Calculated properties

[SevenNet-0 (machine-learned potential)] CsKSe (space group P4/nmm, #129): minimum optical phonon frequency ω_min at the Γ point (imaginary modes negative) = 30.66 cm-1
[DFT-r2SCAN] Y₆Sc₂O (space group Fm3̄m, #225): calculated band gap E_g = 0.0 eV